Computed values

| Crystal | Space group | Method | avg. Im ε_inter for λ from 800 to 2500 nm |
|---|---|---|---|
| La2Ni3AlSn4 | P-4m2, no. 115 | DFT (r2SCAN) | 22 |
| Ta2Pd9Sn | P4/mmm, no. 123 | DFT (r2SCAN) | 32 |
| ZrNbRu2 | P4/mmm | DFT (r2SCAN) | 35 |
| Y6P5S | C2/m, no. 12 | DFT (r2SCAN) | 0.19 |
| FeNi2InN | P4/mmm | DFT (r2SCAN) | 22 |
| PtAg15 | P-6m2, no. 187 | DFT (r2SCAN) | 18 |
| Y2Pd4Pt2B | I4/mmm, no. 139 | DFT (r2SCAN) | 33 |
| La2HfPt4Ge3 | P-4m2, no. 115 | DFT (r2SCAN) | 30 |
| NbWNi6 | Pmm2 | DFT (r2SCAN) | 34 |
| La2Ni3PtSi4 | P-4m2, no. 115 | DFT (r2SCAN) | 27 |
| hexagonal Laves phase ScFe2 | P6_3/mmc, no. 194 | DFT (r2SCAN) | 39 |
| Mg2Pt4Cu3 | C2/m, no. 12 | DFT (r2SCAN) | 41 |